Simulation summary

a thermal average over PBEsol's bands (fitted to HSE06's, with spin-orbit coupling) predicts that AlTe (aluminum monotelluride) [R3m, #160] (carriers: electrons) has a m*_cond (electrons, HSE06 bands) of 0.387 mₑ.
a thermal average over PBEsol's bands (fitted to HSE06's) predicts that spinel magnesium gallate [Fd3̄m, #227] (carriers: electrons) has a m*_cond (electrons, HSE06 bands) of 0.317 mₑ.
a thermal average over PBEsol's bands (fitted to HSE06's) predicts that BeP₂ (beryllium diphosphide) [C2/c, #15] (carriers: electrons) has a m*_cond (electrons, HSE06 bands) of 0.450 mₑ.
a thermal average over PBEsol's bands (fitted to HSE06's) gives Hf₂CO₂ [P3̄m1, #164] (carriers: both) a m*_cond (electrons, HSE06 bands) of 0.362 mₑ.
a thermal average over PBEsol's bands (fitted to HSE06's, with spin-orbit coupling) predicts that BeSnP2 [I-42d] (carriers: electrons) has a m*_cond (electrons, HSE06 bands) of 0.342 mₑ.
a thermal average over PBEsol's bands (fitted to HSE06's, with spin-orbit coupling) predicts that 3R-tungsten diselenide [R3m, #160] (carriers: electrons) has a m*_cond (electrons, HSE06 bands) of 0.485 mₑ.
a thermal average over PBEsol's bands (fitted to HSE06's) gives CdI2-type germanium disulfide (carriers: electrons) a m*_cond (electrons, HSE06 bands) of 0.360 mₑ.
a thermal average over PBEsol's bands (fitted to HSE06's) gives orthorhombic magnesium tin nitride a m*_cond (electrons, HSE06 bands) of 0.212 mₑ.
a thermal average over PBEsol's bands (fitted to HSE06's) predicts that AlGeSe3 [R-3] (carriers: electrons) has a m*_cond (electrons, HSE06 bands) of 0.170 mₑ.
a thermal average over PBEsol's bands (fitted to HSE06's, with spin-orbit coupling) predicts that rock-salt calcium polonide (carriers: electrons) has a m*_cond (electrons, HSE06 bands) of 0.343 mₑ.
a thermal average over PBEsol's bands (fitted to HSE06's) predicts that ZnGeN2 [I-42d] (carriers: electrons) has a m*_cond (electrons, HSE06 bands) of 0.216 mₑ.
a thermal average over PBEsol's bands (fitted to HSE06's) gives BeAl₂C₂ [R3m, #160] (carriers: electrons) a m*_cond (electrons, HSE06 bands) of 0.281 mₑ.
a thermal average over PBEsol's bands (fitted to HSE06's) gives chalcopyrite copper gallium sulfide (carriers: both) a m*_cond (electrons, HSE06 bands) of 0.211 mₑ.
a thermal average over PBEsol's bands (fitted to HSE06's, with spin-orbit coupling) predicts that CuAu-ordered copper aluminum diselenide (carriers: electrons) has a m*_cond (electrons, HSE06 bands) of 0.182 mₑ.
a thermal average over PBEsol's bands (fitted to HSE06's, with spin-orbit coupling) gives In2Al3Sb5 [C2] (carriers: electrons) (remark: not converged) a m*_cond (electrons, HSE06 bands) of 0.165 mₑ.
a thermal average over PBEsol's bands (fitted to HSE06's, with spin-orbit coupling) gives 2H-MoS2 [P63/mmc] (carriers: electrons) a m*_cond (electrons, HSE06 bands) of 0.688 mₑ.